First-principles data

Calculations on the point defect P_Se in ordered CdSe₀.₁₂₅Te₀.₈₇₅ (P3m1) (site fraction 1/4) with MACE-MPA-0 (machine-learned potential) yield a substitution energy of 1.26 eV. Calculations on the point defect Mo_Zr (site 3 of 3) in C₃N₂Zr₅ (C2/m) (site fraction 1/15) with HSE06 yield a substitution energy of 3.15 eV. Calculations on the point defect Cr_V in CSV₂ (P6₃/mmc) (site fraction 1/16) with r2SCAN (remark: doubtful: it includes the strain energy of another functional's geometry) yield a substitution energy of 1.20 eV. With r2SCAN, we obtain for the point defect Mn_Ti in intermetallic Ti₂TaSn (P4₂/mmc) (site fraction 1/16) (remark: doubtful: the cells may be in different spin or electronic states, so their differences needn't come from the stated change) a substitution energy of 0.06 eV. Calculations on Sn substituting for In (next to 2 Ca, 8 In and 2 Rh) in CaRhIn4 (Pmma) (1 in 16) with PBEsol (remark: doubtful) yield a substitution energy of -0.04 eV. Calculations on the point defect Hf_Sc (next to 2 In and 10 Sc) in intermetallic Sc₇In (Fm-3m) (site fraction 1/28) with r2SCAN+SOC yield a substitution energy of 0.26 eV. With r2SCAN, we obtain for Ag substituting for Pt in YPt2Cu (P4/mmm) (1 in 16) (remark: doubtful) a substitution energy of 1.84 eV. With r2SCAN+SOC, we obtain for the point defect Ga_Pt in B20 AlPt (P2₁3) (site fraction 1/16) (remark: doubtful: it includes the strain energy of another functional's geometry) a substitution energy of 2.47 eV. With SevenNet-0 (machine-learned potential), we obtain for the point defect Cd_Ag in strontium silver copper silicide (SrAgCuSi₂) (I-4m2) (site fraction 1/5) a substitution energy of 0.20 eV. With vdW-DF3-opt2, we obtain for the point defect Sb_Ge in calcium gold germanide (CaAu₂Ge₂) (I4/mmm) (site fraction 1/10) a substitution energy of 0.18 eV. Calculations on the point defect Pt_Ge in chromium germanide (Cr₃Ge) (Pm-3n) (site fraction 1/8) with r2SCAN+SOC yield a substitution energy of 0.49 eV. With AM05, we obtain for the point defect Sn_Mg in intermetallic Mg₃RhPd₂Ga₃ (P-62m) (site fraction 1/9) (remark: doubtful: it includes the strain energy of another functional's geometry) a substitution energy of 0.19 eV. Calculations on La substituting for Ba in BaPdAlSi2 (I-4m2) (1 in 5) with PBEsol yield a substitution energy of -1.17 eV. With r2SCAN, we obtain for the point defect O_N in lanthanum vanadium nitride (LaVN₂) (P3₁) (site fraction 1/18) a substitution energy of -2.03 eV. Calculations on the point defect Bi_As in B1 AsIn (site fraction 1/16) with PET-OMat-S (machine-learned potential) yield a substitution energy of 0.36 eV. Calculations on the point defect As_Bi in bismuth indium sulfide (BiInS₃) (Pnma) (site fraction 1/8) with PET-OMAD-S (machine-learned potential) yield a substitution energy of 0.73 eV. Calculations on the point defect Bi_Te (site 4 of 4) in ordered GeS₀.₁₂₅Se₀.₃₇₅Te₀.₅ (Pm) (site fraction 1/8) with LDA (remark: doubtful: it includes the strain energy of another functional's geometry) yield a substitution energy of 0.97 eV. With LDA, we obtain for the point defect Y_U in uranium copper germanide (UCu₂Ge₂) (I4/mmm) (site fraction 1/5) (remark: doubtful: it includes the strain energy of another functional's geometry) a substitution energy of -2.17 eV. With r2SCAN+D3(BJ), we obtain for Se substituting for I in MgH4O2I2 (C2/m) (1 in 6) (remark: doubtful: it includes the strain energy of another functional's geometry) a substitution energy of 2.24 eV. Calculations on the point defect Cd_Hg in Ag₂GeHgSe₂Te₂ (C2) (site fraction 1/4) with PBEsol (remark: doubtful: it includes the strain energy of another functional's geometry) yield a substitution energy of -0.52 eV. Calculations on Zr substituting for Co in CoSn2 (I4/mcm) (1 in 8) with r2SCAN yield a substitution energy of -0.38 eV. Calculations on Si substituting for Ge in Ca4Ag3Ge (R-3m) (1 in 4) with PET-OMat-S (machine-learned potential) yield a substitution energy of 0.52 eV. Calculations on C substituting for Si in thortveitite (Sc2Si2O7) (C2/m) (1 in 6) with PBEsol yield a substitution energy of 5.98 eV. With SOGGA, we obtain for the point defect Bi_Mo (3-fold site) in MoReS₃Te (Pm) (site fraction 1/4) (remark: doubtful: it includes the strain energy of another functional's geometry) a substitution energy of 3.89 eV.